Simulation summary

1. monoclinic Tb4N2Se3 (space group C2/m): DFT-HSE06 electronic contribution to the dielectric constant 6.18, optical index n 2.49, Δn 0.116, electronic zero-frequency reflectivity R(0) 0.182, electronic polarizability 31.5 Å³ per formula unit